First-principles data

We ran r2SCAN+rVV10 with HSE06 band edges on P-3m1 CaMg2N2(0001) on I-42m Cu2HgSiTe4(001) and found that its valence offset (film less substrate) is -0.37 eV and its conduction offset (film less substrate) is 2.24 eV.

When cubic ZnSe(110) with a monoclinic La2Si2O7(011) overlayer is calculated with r2SCAN+rVV10 with HSE06 band edges, the valence offset (film less substrate) is -1.99 eV and the conduction offset (film less substrate) is 2.62 eV.

When orthorhombic InI(010) with a hexagonal WSe2(0001) overlayer is calculated with r2SCAN+rVV10 with HSE06 band edges, the valence offset (film less substrate) is -0.38 eV and the conduction offset (film less substrate) is -0.38 eV.

We ran r2SCAN+rVV10 with HSE06 band edges on cubic LaAlO3(110) with a monoclinic Bi2O3(010) overlayer and found that its valence offset (film less substrate) is 0.62 eV.

When Cm ScAl3N4(010) [wurtzite (11-20)] on Fdd2 PtF4(110) is calculated with r2SCAN+rVV10 with HSE06 band edges, the valence offset (film less substrate) is -0.25 eV and the conduction offset (film less substrate) is 1.49 eV.

We ran r2SCAN+rVV10 with HSE06 band edges on rhombohedral LiTaO3(11-20) with a rhombohedral LaCuO2(11-20) overlayer and found that its valence offset (film less substrate) is 2.10 eV and its conduction offset (film less substrate) is 0.67 eV.

When monoclinic Al2O3(100) with a tetragonal SnF4(001) overlayer is calculated with r2SCAN+rVV10 with HSE06 band edges, the valence offset (film less substrate) is -4.67 eV and the conduction offset (film less substrate) is -5.77 eV.

When B3 BeTe(110) with a cubic CuBr(110) overlayer is calculated with hybrid DFT (HSE06) (remark: not checked against measurements), the valence offset (film less substrate) is -0.68 eV and the conduction offset (film less substrate) is -0.88 eV.

We ran r2SCAN+rVV10 with HSE06 band edges on hexagonal SrAgP(10-10) with an orthorhombic La4O4Se3(100) overlayer and found that its valence offset (film less substrate) is -1.33 eV and its conduction offset (film less substrate) is -0.05 eV.

We ran r2SCAN+rVV10 with HSE06 band edges on trigonal MgAl2C2(0001) with an orthorhombic SrGa2Te4(010) overlayer and found that its valence offset (film less substrate) is -0.23 eV and its conduction offset (film less substrate) is -1.91 eV.

We ran r2SCAN+rVV10 with HSE06 band edges on trigonal SrSb2O6(11-20) with a hexagonal MoS2(0001) overlayer and found that its valence offset (film less substrate) is 3.05 eV and its conduction offset (film less substrate) is -0.36 eV.

When P63/mmc MoS2(0001) on Pm-3m SrTiO3(100) is calculated with r2SCAN+rVV10 with HSE06 band edges, the valence offset (film less substrate) is 1.15 eV and the conduction offset (film less substrate) is -0.74 eV.

When tetragonal InGaP2(112) [zincblende (110)] with a cubic AlAs(110) overlayer, lattice match 4 is calculated with r2SCAN+rVV10 with dielectric-dependent hybrid r2SCAN band edges (remark: this method missed its lab check), the valence offset (film less substrate) is -0.25 eV and the conduction offset (film less substrate) is 0.09 eV.

When monoclinic ScAl3N4(010) [wurtzite (11-20)] with a rhombohedral SnSb2Te4(0001) overlayer is calculated with r2SCAN+rVV10 with HSE06 band edges, the valence offset (film less substrate) is 1.32 eV and the conduction offset (film less substrate) is -3.50 eV.

We ran r2SCAN+rVV10 with HSE06 band edges on cubic CoAl2O4(110) with a cubic perovskite KMgH3(110) overlayer and found that its valence offset (film less substrate) is -0.25 eV and its conduction offset (film less substrate) is -1.72 eV.

We ran r2SCAN+rVV10 with HSE06 band edges on tetragonal RbAlF4(001) with a tetragonal Cs2HgO2(001) overlayer and found that its valence offset (film less substrate) is 4.66 eV and its conduction offset (film less substrate) is -1.59 eV.

When I-42d ZnSiAs2(101) on I-42d CuAlSe2(101), fit 2 is calculated with r2SCAN+rVV10 (remark: this method missed its lab check), the valence offset (film less substrate) is 0.55 eV and the conduction offset (film less substrate) is 0.36 eV.

When I41/a BaAu2O4(110) on R-3c InF3(0001) is calculated with r2SCAN+rVV10 with HSE06 band edges, the valence offset (film less substrate) is 4.69 eV and the conduction offset (film less substrate) is 1.26 eV.

We ran r2SCAN+rVV10 with HSE06 band edges on I-42d SiO2(100) on Pnma P2O5(100) and found that its valence offset (film less substrate) is -1.63 eV and its conduction offset (film less substrate) is -1.41 eV.

When monoclinic Ba3P14(10-1) with an orthorhombic InS(010) overlayer is calculated with r2SCAN+rVV10 with HSE06 band edges, the valence offset (film less substrate) is -0.43 eV and the conduction offset (film less substrate) is -0.98 eV.

We ran r2SCAN+rVV10 with HSE06 band edges on C2 BaTi2O5(10-1) on P-4m2 InGaP2(100) [zincblende (110)] and found that its valence offset (film less substrate) is -2.40 eV and its conduction offset (film less substrate) is -0.61 eV.

When trirutile ZnSb2O6(100) with a tetragonal FeF2(001) overlayer is calculated with r2SCAN+rVV10 with HSE06 band edges, the valence offset (film less substrate) is 1.76 eV and the conduction offset (film less substrate) is 2.65 eV.

When cubic C(110) with a tetragonal GeO2(110) overlayer is calculated with r2SCAN+rVV10 with HSE06 band edges, the valence offset (film less substrate) is -1.44 eV and the conduction offset (film less substrate) is -2.99 eV.

When cubic ZnGa2O4(100) with an orthorhombic perovskite BaTiO3(100) overlayer is calculated with r2SCAN+rVV10 with HSE06 band edges, the valence offset (film less substrate) is 1.77 eV and the conduction offset (film less substrate) is 0.87 eV.